DFT results

Formula, Symmetry, Theory, Surface energy [J/m²]
monoclinic Hf2CuGe2 (001) surface, "C2/m, No. 12", r²SCAN, 1.54
orthorhombic Y2ZnS4 (101) surface, "Pnma, No. 62", r²SCAN, 0.69